Simulation summary

Within DFT (PBE), GeN4SiZn2 (space group Pc) is found to have a volume of 11.1 Å³/atom.